First-principles data

Task: estimate the GGA-PBEsol result for Ta₄SnC₂P in No. 187.
Answer: volume 14.3 Å³ per atom

Task: estimate the PET-OMat-S (machine-learned potential) result for Ba₂Pd₄As₂BiSb in No. 63.
Answer: volume 24.1 Å³ per atom

Q: What does MACE-MPA-0 (machine-learned potential) give for Mg₃Zn₃S₅Se in No. 1?
A: The volume is 22.2 Å³ per atom.

Task: estimate the GGA-PBEsol result for Ti₄FeNi in No. 65.
Answer: volume 13.9 Å³ per atom

Q: What does GGA-PBEsol give for HgBi₂ in No. 164 (remark: doubtful: it relaxed to a cell whose proportions differ from the given one's by over 8%)?
A: The volume is 30.9 Å³ per atom.

Q: What does vdW-DF-cx give for MgGaAlO₄ in No. 74?
A: The volume is 10.3 Å³ per atom.

Task: estimate the r²SCAN result for ordered PbS₀.₂₅Te₀.₂₅Se₀.₅ in No. 11.
Answer: volume 30.0 Å³ per atom

Task: estimate the GGA-PBEsol result for K2PbSn2Se4 in C2/m.
Answer: volume 30.2 Å³ per atom

Task: estimate the r2SCAN+SOC result for NbWMo₂ in No. 71.
Answer: volume 16.2 Å³ per atom

Task: estimate the r²SCAN result for Cs₃RbOBr₂ in No. 71.
Answer: volume 41.4 Å³ per atom

Q: What does r²SCAN give for RbLi₂F₃ in No. 139?
A: The volume is 12.1 Å³ per atom.

Task: estimate the r²SCAN result for Pb₂CN₂Cl₂ in No. 12.
Answer: volume 21.5 Å³ per atom